[r2SCAN+U+rVV10 shifted to the HSE06 gap] lithium thallium molybdenum chloride LiTlMoCl₆ in C2, monoclinic: long-wavelength refractive index = 2.08, electronic contribution to the dielectric constant = 4.32, refractive index at a wavelength of 589 nm = 1.96, Δn (long-wavelength limit) = 0.215, birefringence at a wavelength of 589 nm = 0.169, optical absorption edge at 1 μm⁻¹ (direct transitions only) = 1.32 eV
[r2SCAN+rVV10] silver indium gallium telluride AgInGa₄Te₈ in C2, monoclinic: elastic stiffness constant C46 = 0.2 GPa
[r2SCAN+rVV10] CuC₁₀N₂H₈Br₄ in P1̄, triclinic: conduction-band density-of-states effective mass = 7.7 m_e, conduction band effective density of states N_c at 300 K = 5.4e+20 cm⁻³, CB1–CB2 separation within the CBM spin channel = 1.37 eV, energy separation to the opposite-spin conduction band minimum = 1.38 eV, effective hole mass = 24 m_e, density of states effective mass of holes = 8.6 m_e
[r2SCAN+rVV10] Li₂AgAsI₆ in R3, rhombohedral: average partial charge on lithium by Bader partitioning = 0.91 e, average partial charge on silver by Bader partitioning = 0.40 e, average partial charge on arsenic by Bader partitioning = 0.65 e, average partial charge on iodine by Bader partitioning = -0.48 e